First-principles data

HSE06 on r²SCAN geometries run on InGaZnO4 (amorphous), Zn atom (neighbours O at 1.88, 1.89, 1.97 and 2.13 Å; nearest metal Ga at 2.92 Å; 4.53 Å from the defect) at an O vacancy (charge +1; the missing O was bonded to 1 Ga and 2 Zn; nearest metals Zn at 1.8 Å, Ga at 1.8 Å, Zn at 2.3 Å, Zn at 2.6 Å and Zn at 3.2 Å) (remark: not checked against measurements; a learned potential made the glass; it may ionize in a larger cell; the isotropic part lacks core polarization; this form is never the stable one in HSE06) finished: isotropic ⁶⁷Zn hyperfine coupling = 14.7 MHz, principal ⁶⁷Zn hyperfine value (smallest in size) = 14.0 MHz, principal ⁶⁷Zn hyperfine value (middle in size) = 14.2 MHz, principal ⁶⁷Zn hyperfine value (largest in size) = 15.8 MHz